With PBEsol (partly with r2SCAN force constants) + T-matrix and Boltzmann transport, we obtain for the F interstitial in 3C-SiC (space group F4̄3m) (charge -1, no free-carrier scattering, 1e20 defects/cm³) (remark: the same calculation in r2SCAN missed its lab check on dopants that give free carriers; the defect's scattering is probably a little low; may not be converged in the phonon mesh) a LTC at room temperature with a 20 nm boundary MFP of 30.9 W m⁻¹ K⁻¹, a LTC at room temperature with a 100 nm boundary MFP of 73.8 W m⁻¹ K⁻¹ and a LTC at room temperature with a 1000 nm boundary MFP of 152 W m⁻¹ K⁻¹.

Calculations on substitutional C on the Al site in α-Al₂O₃ (neutral, 1 unpaired electron, C relaxed off the site, 1e20 defects/cm³, averaged over directions) with HSE06 (partly with r2SCAN force constants) + T-matrix and Boltzmann transport (remark: the same calculation in r2SCAN missed its lab check; leaves out scattering by the defect's spin or reorientation) yield a LTC at room temperature with a 20 nm boundary MFP of 10.8 W m⁻¹ K⁻¹, a LTC at room temperature with a 100 nm boundary MFP of 17.6 W m⁻¹ K⁻¹ and a LTC at room temperature with a 1000 nm boundary MFP of 26.1 W m⁻¹ K⁻¹.

With r2SCAN + T-matrix and Boltzmann transport, we obtain for the Fe interstitial in AlN (neutral, 2 unpaired electrons, 1e20 defects/cm³, averaged over directions) (remark: this method missed its lab check; leaves out scattering by the defect's spin or reorientation) a κL (300 K, massless defect, IFC perturbation only) of 187 W m⁻¹ K⁻¹.

Calculations on boron vacancies in zincblende BN (charge -3, no free-carrier scattering, 1e20 defects/cm³) with HSE06 (partly with r2SCAN force constants) + T-matrix and Boltzmann transport (remark: the same calculation in r2SCAN missed its lab check on dopants that give free carriers; the defect's scattering is probably a little low; a lower structure may have been missed; this charge state may not be the stable one) yield a LTC at room temperature with a 20 nm boundary MFP of 55.8 W m⁻¹ K⁻¹, a LTC at room temperature with a 100 nm boundary MFP of 138 W m⁻¹ K⁻¹ and a LTC at room temperature with a 1000 nm boundary MFP of 286 W m⁻¹ K⁻¹.